formula & case & method & remark & site-to-site standard deviation of the initial-state gallium 1s core-level shift [eV] & lowest initial-state Ga 1s core-level shift (CLS) with respect to the mean binding energy [eV] & maximum initial-state Ga 1s binding-energy shift relative to the mean over these atoms [eV] \\
\hline
amorphous oxide of In and Ga in the atomic ratio 3:1 & 18 Ga atoms, defect-free, melt-quenched sample 1 & DFT (r2SCAN) & not checked against measurements; a learned potential made the glass & 0.28 & -0.62 & 0.57 \\
underdense amorphous InGaZnO$_4$ of density 4.75 g/cm³ & 24 Ga atoms, defect-free, melt-quenched sample 3 & DFT (r2SCAN) & not checked against measurements; a learned potential made the glass & 0.23 & -0.38 & 0.45 \\
amorphous oxide of Ga and Zn in the atomic ratio 5:1 & 60 Ga atoms, defect-free, melt-quenched sample 1 & DFT (r2SCAN) & not checked against measurements; a learned potential made the glass & 0.22 & -0.44 & 0.55 \\
non-crystalline In–Ga–Zn oxide with [In]:[Ga]:[Zn] = 4:2:3 & 16 Ga atoms, defect-free, melt-quenched sample 5 & DFT (r2SCAN) & not checked against measurements; a learned potential made the glass & 0.22 & -0.62 & 0.31 \\
amorphous In-Ga-Zn oxide (In:Ga:Zn = 3:1:1) & 14 Ga atoms, defect-free, quenched sample 2 & DFT (r2SCAN) & not checked against measurements; a learned potential made the glass & 0.14 & -0.26 & 0.24 \\
amorphous Ga-Zn oxide (Ga:Zn = 1:2) & 24 Ga atoms, defect-free, quenched sample 1 & DFT (r2SCAN) & not checked against measurements; a learned potential made the glass & 0.24 & -0.61 & 0.41 \\
amorphous oxide of In and Ga in the atomic ratio 1:5 & 60 Ga atoms, defect-free, melt-quenched sample 1 & DFT (r2SCAN) & not checked against measurements; a learned potential made the glass & 0.27 & -0.55 & 0.58 \\
non-crystalline In–Ga–Zn oxide with [In]:[Ga]:[Zn] = 1:2:1 & 36 Ga atoms, defect-free, melt-quenched sample 3 & DFT (r2SCAN) & not checked against measurements; a learned potential made the glass & 0.25 & -0.49 & 0.42 \\